Simulation summary

## Ti<sub>2</sub>WRh<sub>9</sub> (R3m)
r2SCAN meta-GGA results
free-carrier plasma energy without interband screening: 4.65 eV
lowest of the three principal unscreened plasma energies: 3.93 eV
lowest plasmon frequency: 10.06 eV
fraction of incident sunlight absorbed by an opaque specimen: 35 %
visible light transmittance of a 10 nm film: 8 %
spectral width of the indefinite-permittivity range: 0.00 eV

## Na<sub>2</sub>PbUTe<sub>4</sub> (P2/m)
r2SCAN+rVV10 shifted to the HSE06 gap results
n(589 nm) at 30° from the a axis: 2.89
refractive index at 11° from [001] at a wavelength of 589 nm: 3.47
index of refraction along b at a wavelength of 589 nm: 4.13

## Bi<sub>2</sub>ZnSe<sub>4</sub> (C2/m)
r2SCAN shifted to the HSE06 gap with spin–orbit coupling results
theoretical offset of the absorption onset above the band gap: 0.14 eV
direct absorption edge (α = 10 μm⁻¹): 1.65 eV
coefficient of direct absorption for 589 nm light: 35 per μm
ideal solar cell efficiency η (thickness L = 0.5 μm, direct absorption): 28.5 %

## burpalite (Na<sub>2</sub>CaZrSi<sub>2</sub>O<sub>7</sub>F<sub>2</sub>)
r2SCAN meta-GGA results
4d-projected electron count per Zr site in the occupied bands: 1.7
occupied Zr 4d band center relative to the valence band maximum: -3.38 eV
3p-projected electron count per Si site in the occupied bands: 0.9
occupied Si 3p band center relative to the valence band maximum: -3.74 eV
2p-projected electron count per O site in the occupied bands: 5.2
occupied O 2p band center relative to the valence band maximum: -2.17 eV

## NaSr<sub>2</sub> (I4/mmm)
r2SCAN meta-GGA results
reflectance at a wavelength of 450 nm: 63 %
reflectance at a wavelength of 550 nm: 72 %
reflectance at a wavelength of 633 nm: 78 %
reflectance at a wavelength of 650 nm: 79 %

## CsPrS<sub>2</sub> (P6<sub>3</sub>/mmc)
HSE06 hybrid DFT results
remark: 4f levels left out
theoretical band gap: 3.08 eV

## La<sub>4</sub>AgGeN (Cmcm)
r2SCAN meta-GGA results
incompressibility: 63 GPa

## Sr<sub>3</sub>Fe<sub>2</sub>RhO<sub>9</sub> (P4/mmm)
r2SCAN+U results
3d-projected electron count per Fe site in the occupied bands: 5.6
Fe 3d-band center vs. E<sub>F</sub> (occupied states): -6.13 eV
4d-projected electron count per Rh site in the occupied bands: 6.8
Rh 4d-band center vs. E<sub>F</sub> (occupied states): -4.31 eV
2p-projected electron count per O site in the occupied bands: 5.1
O 2p-band center vs. E<sub>F</sub> (occupied states): -2.97 eV